Computed values

single Co adatom on a coherently strained Ni bilayer on a substrate of Cu(111) | GGA-PBEsol (remark: the added element's arrangement is assumed) | distance to the nearest Ni atom (at the easiest hop's saddle): 2.16 Å | height above the clean surface's outermost atom (at the easiest hop's saddle): 1.56 Å | Bader charge (at the easiest hop's saddle): 0.18 e | magnitude of its Hirshfeld spin moment (at the easiest hop's saddle): 2.16 μB